Crystal	System	Method	Remark	Result
Cl-covered Si(001)-2×1, strained by −1.5% in its plane	reaction H2(g) + Cl* → H* + HCl(g) (exchange with a surface group; the two bonds swap partners) at a surface Si atom, 2.29 nm² cell	r2SCAN+rVV10	-	zero-point correction to the activation barrier (from the adsorbed state) 0.04 eV; zero-point correction to the transition-state energy (relative to the separated reactants) 0.08 eV; zero-point correction to the adsorption energy before reaction 0.03 eV; zero-point correction to the reaction energy (from the separated reactants to the separated products) 0.08 eV
a-SiO2 with 1.4 free OH/nm²	ligand transfer O* + Hacac → O-H* + acac*, which hands acac to a top Si atom (originally bonded to 4 O), 1.45 nm² cell	r2SCAN+rVV10	one patch of a glass that a learned potential made; the site is in a strained three-membered ring; the surface is metastable, as it has a lower form	zero-point correction to the activation barrier (from the adsorbed state) -0.07 eV; zero-point correction to the transition-state energy (relative to the separated reactants) -0.03 eV; zero-point correction to the adsorption energy before reaction 0.04 eV; zero-point correction to the reaction energy (from the separated reactants to the product) 0.02 eV
otherwise H-passivated Si(110) surface	reaction Ge2H6(g) → GeH3* + GeH3* (dissociative adsorption; GeH3 goes to the Si atom and GeH3 to the Ge atom) at two bonded surface atoms (bare Si and bare Ge), 1.25 nm² cell	r2SCAN+rVV10	-	zero-point correction to the activation barrier (from the adsorbed state) -0.06 eV; zero-point correction to the transition-state energy (relative to the separated reactants) -0.04 eV; zero-point correction to the adsorption energy before reaction 0.01 eV